DFT results

formula; space group; system; functional; remark; result
baddeleyite-type HfO2; -; W(Hf)-Lu(Hf) pair, 0 charge state, S = 1/2, symmetry close to C1; DD-PBE0 on HSE06 geometries; -; "total net spin on hafnium atoms 0.03 electrons; total net spin on lutetium atoms 0.00 electrons; total net spin on oxygen atoms 0.21 electrons; total net spin on tungsten atoms 0.75 electrons"
hafnium zirconium oxide (HfZrO4); Pc, No. 7; Y(Zr)-La(Hf) pair, ferroelectric orthorhombic phase with alternating (001) planes of Hf and Zr, q = -1, S = 1/2, near-C1 symmetry; HSE06; "this charge is never the stable one; the defect's images may have set the spin's place"; "total net spin on hafnium atoms -0.03 electrons; total net spin on lanthanum atoms 0.01 electrons; total net spin on oxygen atoms 1.03 electrons; total net spin on yttrium atoms 0.00 electrons; total net spin on zirconium atoms -0.01 electrons"